First-principles data

monoclinic HfO2, (F_i + F_i) complex, charge -2, atom: F with 3 Hf at 2.14 to 2.47 Å and 6 O at 2.25 to 2.60 Å, part of the defect; r2SCAN ΔSCF (remark: such values missed their lab check, which had only other elements); core-level F 1s binding-energy shift (relative to F on O's site at charge +1) -2.27 eV; initial-state part of the F 1s shift (relative to F on O's site at charge +1) -2.10 eV; final-state (screening) part of the F 1s shift (relative to F on O's site at charge +1) -0.17 eV
hydroxylated α-Al2O3(0001) surface with 15.3 bridging OH groups per nm², F atom (in HF, which has no bond to the surface; bonded to H; accepting 2 H bonds from O, donating an H bond to O) of reacted F2 (split into F (on O) and HF (with H from the slab, with no bond to the surface)), adsorbed at an areal density of 0.73/nm²; HSE06 ΔSCF on r2SCAN+rVV10 geometries (remark: not checked against measurements; other products may be lower); core-level F 1s binding-energy shift (relative to F bonded to F in gaseous F2) -7.08 eV
OH-terminated α-cristobalite SiO2(101) bearing 4.9 single Si–OH groups per square nanometer, F atom (bonded to Al; accepting 2 H bonds from O) of intact adsorbed AlMe2F, adsorbed at an areal density of 0.61/nm²; HSE06 ΔSCF on r2SCAN+rVV10 geometries (remark: not checked against measurements); core-level F 1s binding-energy shift (relative to F bonded to Al in gaseous AlMe2F) -0.21 eV